DFT results

[hybrid DFT (HSE06)] BaMgInGa3 [P3m1] (remark: doubtful: it includes the strain energy of another functional's geometry): formation energy = -0.33 eV/atom